{"formula": "O substituted for the threefold N of a dangling bond backed by two Si and one Ga, near the interface of Si3N4 with the polar faces of GaN", "case": "1.1 Å into the amorphous Si3N4 from interface 1, the Ga face, (0001), of GaN against Si3N4", "xc": "HISS", "remark": "one site in one model; shallow levels aren't counted", "thermodynamically stable charge state for all Fermi levels in the GaN gap [e]": 0.00}
{"formula": "missing oxygen atom with 2 added fluorine atoms near the GaN(0001)/Al2O3 interface", "case": "1.1 Å into the amorphous Al2O3 from interface 2, the N face, (000-1), of GaN against Al2O3", "xc": "DFT-r2SCAN", "remark": "one site in one model; shallow levels aren't counted", "thermodynamically stable charge state for all Fermi levels in the GaN gap [e]": 0.00}
{"formula": "Ga dangling bond with N_3 back-bonding and an added F, near the HfO2-on-GaN(0001) interface", "case": "0.7 Å into the GaN from interface 1, the Ga face, (0001), of GaN against HfO2", "xc": "HISS", "remark": "one site in one model; shallow levels aren't counted; a lower structure may be missing; the passivant also bonds to other atoms", "thermodynamically stable charge state for all Fermi levels in the GaN gap [e]": 0.00}